DFT results

| Formula | Case | Method | Remark | Mean ICOHP in the starting surface of the germanium–germanium back bonds that remain intact, surface Ge subsequently bonded to 1 added Br [eV] | ICOHP_avg,after of retained Ge–Ge back bonds for surface Ge coordinated by 1 added Br [eV] |
|---|---|---|---|---|---|
| partially Br-substituted Ge(100)-(2×1):H (one H per dimer atom, 4.7 H nm⁻² exchanged for Br) | in-plane supercell area: 1.28 nm2 | r²SCAN+rVV10 | from a provisional projection | -5.08 | -4.98 |